crystal  symmetry  case  functional  remark  result
IrNi2Pd3  Amm2  -  DFT-PBEsol  -  electronic DOS in a window of about ±0.4 eV centered on the Fermi energy 1.655 states/eV per atom; near-EF spin polarization -31.75 %; maximum atom-resolved spin moment 0.854 μB; energy relative to the composition-weighted average of IrNi₅ and IrPd₅ in their Amm2 forms 29.48 meV/atom
trigonal BaIrAlO₆  P312  neutral barium self-interstitial, relative to the pure elements, supercell of 54 atoms  DFT-r2SCAN  doubtful  formation energy -5.28 eV